formula & symmetry & case & observed & theory & remark & result \\
\hline
NbW$_4$Mo intermetallic & C2/m & at 4 gigapascals & - & r2SCAN & - & cell parameter a 9.504 Å; lattice parameter b 4.488 Å; c-axis length 5.479 Å; crystallographic density D$_x$ 16.06 g/cm³; mean nearest-neighbour distance 2.735 Å; shortest Nb–X distance (X in the first shell) 2.739 Å \\
CdZnS2 & Pmn21 & - & - & r2SCAN & - & minimum optical phonon frequency ω$_{min}$ at the Γ point (imaginary modes negative) 48.57 cm^-1; average high-frequency dielectric constant 5.504; orientationally averaged refractive index in the long-wavelength limit 2.346 \\
AlB$_3$PNAs$_2$ & Cm & - & - & PET-MAD-S 1.6 (machine-learned potential) & - & bulk modulus B 141 GPa \\
TiCs$_2$TeO$_6$ & Fm-3m & - & - & PBEsol & - & bulk modulus B 147 GPa \\
GaB$_2$NAs$_2$ & P3m1 & at 6 gigapascals & - & HSE06 & - & cell parameter a 3.277 Å; c-axis length 8.093 Å; crystallographic density D$_x$ 5.629 g/cm³; mean nearest-neighbour distance 1.861 Å; shortest N–X distance (X in the first shell) 1.553 Å; maximum distance from N to its first-shell neighbors 1.553 Å \\
strontium gold phosphide SrAuP & Cmc2$_1$ & - & - & PBEsol & - & cell parameter a 5.976 Å; lattice parameter b 7.664 Å; c-axis length 6.246 Å; crystallographic density D$_x$ 7.328 g/cm³; mean nearest-neighbour distance 2.613 Å; mean interatomic distance between phosphorus and its 2 nearest neighbouring atoms 2.386 Å \\
Mo$_3$TiSe$_2$Te$_6$ & P3m1 & uniaxially strained by +2% along [1-100], zero transverse strain & - & rVV10 & without LO-TO splitting & highest optical phonon frequency at Γ 291 cm^-1 \\
titanium mercury chloride Ti$_2$HgCl$_4$ & C2/m & - & - & rVV10 & - & cell volume per atom 24.9 A^3/atom \\
hafnium tantalum oxide Hf$_3$TaO & Pm-3m & - & - & r2SCAN & - & crystallographic density D$_x$ 13.94 g/cm³; mean nearest-neighbour distance 2.402 Å; cell parameter a 4.436 Å; mean distance between the oxygen site and the 6 closest atoms 2.218 Å \\
Co$_8$Sn intermetallic & I4/mmm & - & - & PBEsol+SOC & - & DOS within ~0.2 eV of E$_F$ 1.081 states/eV per atom; max. atomic spin moment m$_s$ 1.487 Bohr magnetons; largest absolute orbital contribution to an atom's magnetic moment 0.077 Bohr magnetons \\
MgP4O8 & P-1 & - & - & HSE06 & - & cell volume per atom 13.5 A^3/atom \\
Gd$_2$Ru$_3$Pt intermetallic & R-3m & - & - & SevenNet-0 (machine-learned potential) & - & ΔH$_f$ -0.50 eV/atom \\
VGa intermetallic & Cmcm & - & - & BEEF-vdW & - & cell volume per atom 14.3 A^3/atom \\
Cd$_4$Co intermetallic & I4/m & - & - & BEEF-vdW & - & cell volume per atom 20.3 A^3/atom \\
AuCuGaAl intermetallic & Cmme & - & - & r2SCAN & - & DOS within ~0.2 eV of E$_F$ 0.264 states/eV per atom \\
CaBiBO4 & C2/m & - & - & r2SCAN & - & directional harmonic mean hole mass ⟨1/m$_h$*⟩⁻¹ 1.185 m_0 \\
sodium lithium cadmium iodide NaLiCdI$_4$ & P2/m & - & - & r2SCAN & - & calculated E$_g$ 2.77 eV \\
CsSrCO3F & P-6m2 & - & - & PBEsol & without LO-TO splitting & highest optical phonon frequency at Γ 1434 cm^-1 \\
Ag$_2$AuIn intermetallic & P4/mmm & - & - & LDA & - & ΔH$_f$ -0.13 eV/atom \\
SrAu$_2$Ga intermetallic & C2/m & constrained to the SrCu$_2$Ga lattice & - & HISS & without LO-TO splitting & highest optical phonon frequency at Γ 223 cm^-1 \\
In$_3$Ir$_2$Ag intermetallic & P4/mmm & constrained to the Cd$_3$Ir$_2$Ag lattice & - & HSE06 & without LO-TO splitting & highest optical phonon frequency at Γ 176 cm^-1 \\
wurtzite CdS & P6$_3$mc & +1% [11-20] uniaxial strain & unstrained CdS (P63mc): band gap 2.45 eV (298 K) & HSE06 & - & calculated smallest direct gap 1.971 eV \\
cesium strontium manganese bromide Cs$_2$SrMnBr$_6$ & Fm-3m & - & - & r2SCAN+rVV10 & - & cell volume per atom 35.4 A^3/atom \\
monoclinic Al₂GaInN₄ & C2/m & under an applied pressure of 4 GPa & - & HSE06 & - & calculated smallest direct gap 3.699 eV \\